Calculations on the La_Sr defect in Sr₂Cu₃InSn₄ in C222 (1 in 6) with r2SCAN meta-GGA yield an energy of substitution of -0.5 eV.
With optPBE-vdW, we obtain for the Ru_Fe defect in iron trigallide in P4₂/mnm (1 in 8) (remark: doubtful: it includes the strain energy of another functional's geometry) an energy of substitution of -0.4 eV.
Calculations on the P_O defect (next to 2 Ca and 2 Sn) in calcium metastannate in Pnma (1 in 24) with HSE06 hybrid DFT yield an energy of substitution of 6.9 eV.
With GGA-PBEsol, we obtain for Sr substituting for Ba (next to 6 Au and 12 Pt) in Ba2Pt5Au5 in Pmmm (1 in 4) an energy of substitution of 0.0 eV.
With BEEF-vdW, we obtain for the P_O defect (next to 2 Al and 2 Mg) in CaTi2O4-type magnesium aluminium oxide (1 in 40) an energy of substitution of 9.3 eV.
Calculations on the Zn_Al defect (site 3 of 4) in ordered AlP₀.₂₅As₀.₇₅ in Pmn2₁ (1 in 16) with HSE06 hybrid DFT (remark: doubtful: it includes the strain energy of another functional's geometry) yield an energy of substitution of 1.8 eV.
Calculations on the In_Ga defect in Be₂CuGaTe₄ in I4̄2m (1 in 4) with r2SCAN meta-GGA yield an energy of substitution of 0.1 eV.
Calculations on the Br_S defect (site 4 of 4) in W₂VReS₈ in Pmm2 (1 in 16) with r²SCAN+D3(BJ) yield an energy of substitution of 1.3 eV.
Calculations on the Br_Te defect (6-fold site) in GeAs₂Te₄ in R3̄m (1 in 16) with vdW-DF2 (remark: doubtful: it includes the strain energy of another functional's geometry) yield an energy of substitution of -1.2 eV.
Calculations on the Zn_Al defect in LaYGaAl in F4̄3m (1 in 16) with r2SCAN meta-GGA yield an energy of substitution of 0.0 eV.
Calculations on the Pt_Mg defect (6-fold site) in dimagnesium titanate in P4₁22 (1 in 8) with r²SCAN+D3(BJ) yield an energy of substitution of 7.3 eV.
Calculations on the Zn_Al defect in TaIrCoAl in R3m (1 in 8) with GGA-PBEsol yield an energy of substitution of 1.0 eV.
With PET-MAD-S 1.6+D3(BJ) (machine-learned potential), we obtain for Te substituting for I in PoSbI in C2/m (1 in 12) an energy of substitution of 1.3 eV.
With MS-B86bl, we obtain for the Sb_S defect (site 5 of 8) in ordered Cd₀.₁₂₅Hg₀.₂₅Zn₀.₆₂₅S in P3m1 (1 in 24) (remark: doubtful: it includes the strain energy of another functional's geometry) an energy of substitution of 2.7 eV.
With MACE-MPA-0 (machine-learned potential), we obtain for the Pt_Co defect (11-fold site) in CuCo₂Sn₂ in P2/c (1 in 12) an energy of substitution of -0.5 eV.
With r²SCAN+SOC, we obtain for the Ca_Mg defect in MgLaY in I4mm (1 in 9) (remark: doubtful: it includes the strain energy of another functional's geometry) an energy of substitution of 0.5 eV.